Calculations on an intact Si–N bond near the interface between Si<sub>3</sub>N<sub>4</sub> and Si(001) (1.8 Å into the amorphous Si3N4 from interface 1, total charge 0, reaction: among the atoms of Si-N + H2, a step that breaks H-H and forms Si-H, Si-H and N-H) with HSE06 (remark: one path at one site in one model; a more direct path may be much lower; not checked against measurements) yield an apparent activation energy relative to the separated neutral site and gas-phase H<sub>2</sub> of 1.83 eV.
Calculations on oxygen vacancy near the a-Al<sub>2</sub>O<sub>3</sub>/a-SiO<sub>2</sub> interface (5.2 Å into the amorphous Al2O3 from interface 1, total charge 0, reaction: among the atoms of the O vacancy + H2, a step that breaks Al-O, Al-H, Al-H, Al-O, Al-H and Al-O and forms Al-O, Al-O, Al-O and Al-H) with RPBE (remark: one path at one site in one model; a more direct path may be much lower; more than one step, with one saddle converged; not checked against measurements) yield an apparent activation energy relative to the separated neutral site and gas-phase H<sub>2</sub> of 0.01 eV.
Calculations on an O vacancy near the interface of amorphous HfO2 on amorphous SiO2 (model 2) (0.3 Å into the amorphous HfO2 from interface 1, total charge 0, reaction: the O vacancy + H2 → 2 H on its cations) with r2SCAN (remark: one path at one site in one model; the H2 is bound to the site; may include a change elsewhere in the stack; a doubtful saddle; no saddle lies above both ends; not checked against measurements) yield an apparent activation energy relative to the separated neutral site and gas-phase H<sub>2</sub> of 0.86 eV.
Calculations on an intact Si–O bond close to the SiO<sub>2</sub>/polar-face Al<sub>0.25</sub>Ga<sub>0.75</sub>N interface (1.4 Å into the amorphous SiO2 from interface 2, the N face, (000-1), of Al0.25Ga0.75N against SiO2, total charge 0, reaction: Si-O + H2 → Si-H + H-O) with RPBE (remark: one path at one site in one model; the bonds that change differ from those named; not checked against measurements) yield an apparent activation energy relative to the separated neutral site and gas-phase H<sub>2</sub> of 3.34 eV.
With r2SCAN+rVV10, we obtain for V_O close to an interface of Si(001)/SiO<sub>2</sub>/La-doped HfO<sub>2</sub> (4.8 Å into the amorphous HfO2 from interface 2, the first interface of SiO2 with HfO2, total charge 0, reaction: the O vacancy + H2 → 2 H on its cations) (remark: one path at one site in one model; not checked against measurements) an apparent activation energy relative to the separated neutral site and gas-phase H<sub>2</sub> of 0.21 eV and an energy of the reaction-path end point relative to the neutral site and H<sub>2</sub> at infinite separation of -2.04 eV.